{"formula": "W_Sn-doped Zn₂SnO₄ (P₄₁₂₂) at 6.25% Sn-site occupancy, 7.7×10²⁰ cm⁻³", "case": "neutral dopants in a periodic supercell, undoped r2SCAN lattice parameters, without SOC", "xc": "r2SCAN", "remark": "not checked against measurements; dopant states pin the Fermi level, so the carrier count is an estimate", "mean energy of the lowest majority-spin W d level in the conduction band above the valence band edge [eV]": 2.12, "onset of the lowest majority-spin W d-derived states in the conduction band above the VBM [eV]": 2.11, "top of the lowest W d level in the majority-spin channel of the conduction band above the valence band maximum [eV]": 2.13, "filling fraction of the lowest majority-spin W d level resonant with the conduction band [%]": 100, "W-projected weight of the lowest spin-majority W d state in the conduction band [%]": 68}